Calculated properties

NbGaPb2O6 (P4/mmm) / MACE-MPA-0 (machine-learned potential) / volume: 13.2 Å³/atom
ordered Cd0.5Zn0.5S0.5Se0.5 (Pmm2) / GLLB-SC / electron effective mass: 0.14 m_e